{"compound": "amorphous InGaZnO4 (cooled at 270 K/ps)", "system": "Zn atom (bonded to 3 O; to 4 O without the defect; 2.54 Å from the defect) at an O vacancy holding one H (charge +1; as H on metal; the missing O was bonded to 1 In, 1 Ga and 2 Zn; nearest metals Ga at 1.9 Å, Zn at 2.4 Å, Zn at 2.5 Å, In at 2.8 Å and Ga at 3.3 Å)", "method": "LAK on r2SCAN geometries", "remark": "such values missed their lab check; a learned potential made the glass", "nuclear quadrupole coupling constant C_Q of ⁶⁷Zn [MHz]": 56.2}